Simulation summary

formula, space group, system, method, remark, result
SrLaGa3O7, Cmm2, hole transport, HSE06 + SOC, -, highest power factor over relaxation time (900 K) 14 ×10¹⁰ W/(m K² s)
MnGaIrO6, C2/c, 193Ir Mössbauer spectrum, DFT-r2SCAN, -, quadrupole splitting (Ir) 1.88 mm/s; field gradient Vzz (Ir) 11.0 ×10²¹ V/m²; field gradient's asymmetry (Ir) 0.84
Ti8CoAu3, P4/mmm, -, r²SCAN + SOC, -, "orbital moments (spins along c, Co) 0.040 μB"
PKU-5 (Al4B6O15), -, interstitial B, r²SCAN with HSE06 band edges, further charges may be stable, zero phonon line (electron capture at charge +1) 3.90 eV; relaxation energy (electron capture at charge +1) 1.47 eV; mean phonon energy (electron capture at charge +1) 145 meV; emission peak if radiative (electron capture at charge +1) 2.43 eV; emission width at 300 K (electron capture at charge +1) 1.09 eV
ScTiCo4, F-43m, -, DFT-r2SCAN, -, spin wave stiffness 577 meV Å²; exchange stiffness 11 pJ/m
TiFe4Si3, P4/mmm, -, HSE06 + SOC, -, "undoped Seebeck coefficient (a, 600 K) 746 μV/K; undoped Seebeck coefficient (a, 900 K) 551 μV/K; undoped Seebeck coefficient (c, 600 K) 284 μV/K; undoped Seebeck coefficient (c, 900 K) 118 μV/K"
Hf3Fe8Si, R3m, -, r²SCAN + SOC, -, "orbital moments (spins along c, Si) -0.003 μB; orbital moments (spins along a, Si) -0.002 μB"
SrHfGe2O7, C2, -, DFT-r2SCAN, -, rms displacement along one axis at 0 K (Sr) 0.043 Å; rms displacement along one axis at 0 K (Hf) 0.028 Å; rms displacement along one axis at 0 K (Ge) 0.034 Å; rms displacement along one axis at 0 K (O) 0.059 Å